First-principles data

Sb substitutional at the In site of freestanding single-layer InSe by HSE (remark: not checked against measurements) → formation energy when neutral (from solid Sb and solid In) 2.16 eV